[GGA-PBEsol] GaAlCO [P3m1], at 10 GPa: change in volume = -5.968 %
[r²SCAN] ScCuCr2S4 [P4/mmm], under 5 GPa pressure: change in volume = -5.756 %
[GGA-PBEsol] Gd2Au2GaP [P-6m2], under 2 GPa pressure: change in volume = -2.121 %
[GGA-PBE] ZrTiN2 [R-3m], at 20 GPa: change in volume = -6.579 %
[GGA-PBEsol] Cd5HgSe6 [P-3m1], under 2 GPa pressure: change in volume = -2.654 %
[GGA-PBEsol] Ga2AlP2As [P3m1], under 2 GPa pressure: change in volume = -2.338 %
[r²SCAN] Ba2YCu3O8 [P4/mmm], at 4 GPa: change in volume = -2.491 %
[PBE+D3(BJ)] Ga2TeSe [P-6m2], under 2 GPa pressure: change in volume = -5.659 %
[r²SCAN] BaSrNb2O6 [P4/mmm], under 5 GPa pressure: change in volume = -2.501 %
[GGA-PBE] GaAlSb2 [P-4m2], at 4 GPa: change in volume = -6.912 %
[GGA-PBEsol] Pb2ZrTiO6 [P4/mmm], at 7.5 GPa: change in volume = -3.778 %
[GGA-PBE] LaBiGa2O6 [P4/mmm], at 12 GPa: change in volume = -5.883 %
[GGA-PBE] MgZnO2 [R3m], at 12 GPa: change in volume = -7.908 %
[GGA-PBE] GeSiO4 [P63], at 6 GPa: change in volume = -10.96 %
[GGA-PBE] La2FeAlO6 [P4/mmm], under 5 GPa pressure: change in volume = -2.449 %
[GGA-PBEsol] defect chalcopyrite HgAl2Te4, under 1 GPa pressure: change in volume = -2.975 %
[GGA-PBE] zirconium titanate (ZrTiO4) [P-4m2], under 4 GPa pressure: change in volume = -2.525 %
[r2SCAN+D3(BJ)] YNbSe2Te2 [P-6m2], under 6 GPa pressure: change in volume = -10.87 %
[GGA-PBEsol] LuAuSn [P6_3mc], under 4.5 GPa pressure: change in volume = -4.435 %
[GGA-PBEsol] La2MnHfO6 [P4/mmm], under 1.5 GPa pressure: change in volume = -0.873 %
[GGA-PBEsol] Li2Sn2C3 [R3m], under 6 GPa pressure: change in volume = -5.598 %
[r²SCAN] Sr2PbTi3O9 [P4/mmm], under 16 GPa pressure: change in volume = -6.959 %
[r²SCAN] CsLiAu2Cl6 [I-4m2], at 1.5 GPa: change in volume = -6.479 %
[DFT-LDA] MgLu2O4 [I4/mmm], under 3 GPa pressure: change in volume = -1.556 %